DFT results

compound  space group  functional  remark  result
La5Sn  Cmmm  r2SCAN meta-GGA  -  magnetic moment 0.06 μB per atom
ordered K1.5Na1.5NO4  #60  r2SCAN shifted to the HSE06 gap  -  onset of direct absorption at 1 per μm 7.44 eV; calculated onset above band gap 1.20 eV; onset of direct absorption at 10 per μm 7.86 eV; direct absorption at 589 nm 0.00 per μm; efficiency of an ideal solar cell 0.5 μm thick by direct absorption 0.0 %
NbMnRhGa  F-43m  r2SCAN meta-GGA  -  unscreened plasma energy of free electrons 2.56 eV; lowest plasmon 16.11 eV; sunlight absorbed by an opaque piece 45 %; daylight through a 10 nm film 17 %; mean interband ε2 from 800 to 2500 nm 32
Y3MgIr2  #123  r2SCAN meta-GGA  metallic, and in good metals electrons carry most of the heat  bulk over shear modulus 2.63; longitudinal sound speed 3.68 km/s; transverse sound speed 1.85 km/s; mean sound speed 2.07 km/s; Debye temperature 219 K; minimum lattice thermal conductivity 0.51 W/(m K)
FeNbTe2  #53  r2SCAN+rVV10  -  resistivity times mean free path along worst axis 89.1 ×10⁻¹⁶ Ω m²; spin polarisation of current -9 %
Rh5PdPt6  Immm  r2SCAN meta-GGA  -  elastic constant (C11) 335 GPa; elastic constant (C12) 181 GPa; elastic constant (C13) 196 GPa; elastic constant (C22) 298 GPa; elastic constant (C23) 179 GPa; elastic constant (C33) 328 GPa
Cs2LiNbS4  #2  r2SCAN+rVV10  -  elastic constant (C44) 5.1 GPa; elastic constant (C55) 8.8 GPa; elastic constant (C66) 5.1 GPa; elastic constant (C14) 0.6 GPa; elastic constant (C15) -0.7 GPa; elastic constant (C16) 0.9 GPa
RbVWO6  #149  r2SCAN shifted to the HSE06 gap  -  onset of direct absorption at 1 per μm 3.38 eV; calculated onset above band gap 0.27 eV; onset of direct absorption at 10 per μm 3.94 eV; direct absorption at 589 nm 0.00 per μm; efficiency of an ideal solar cell 0.5 μm thick by direct absorption 1.6 %
potassium pyruvate  #14  r2SCAN+rVV10  -  nearest neighbours (H–C) 1.09 Å; nearest neighbours (C–O) 1.22 Å; nearest neighbours (K–O) 2.64 Å
Y6RuBi2  #189  r2SCAN+rVV10  -  magnetisation 0.13 T; spin polarisation at Fermi level 24 %
C12H19BiN2O4S  #7  HSE06 hybrid DFT  -  calculated least direct gap 5.17 eV; calculated band gap with spin-orbit coupling 4.74 eV; calculated least direct gap with spin-orbit coupling 4.80 eV
tantalum pentafluoride  #62  r2SCAN+rVV10  -  mean Bader basin volume (Ta) 8.9 Å³; mean Bader basin volume (F) 15.1 Å³
BaGaSi  P-6m2  r2SCAN meta-GGA  -  mean Bader basin volume (Ba) 28.8 Å³; mean Bader basin volume (Ga) 23.9 Å³; mean Bader basin volume (Si) 27.6 Å³
Zr2NiSiP  #194  r2SCAN meta-GGA  -  mean Bader basin volume (Zr) 13.7 Å³; mean Bader basin volume (Ni) 14.9 Å³; mean Bader basin volume (Si) 17.3 Å³; mean Bader basin volume (P) 23.5 Å³
Y3GeN2  #194  r2SCAN meta-GGA  -  field gradient Vzz (Ge) -24.4 ×10²¹ V/m²; field gradient's asymmetry (Ge) 0.00; quadrupole coupling size (Ge) 116 MHz; highest NQR line (Ge) 19.3 MHz; field gradient Vzz (N) 0.21 ×10²¹ V/m²; field gradient's asymmetry (N) 0.00
Fe4Ni15Sn  #123  r2SCAN meta-GGA  -  states at Fermi level with spin-orbit coupling 0.58 per eV per atom